Simulation summary

According to HSE06 (relaxed in HSE06) + transition-state theory with r²SCAN prefactors, oxygen vacancy (V_O) in amorphous gallium zinc oxide with Ga:Zn = 1:2 (remark: a learned potential made the glass; not checked against measurements) has a σ(Ea) of the defect diffusivity across samples, q = +2, T = 100–400 °C of 0.31 eV.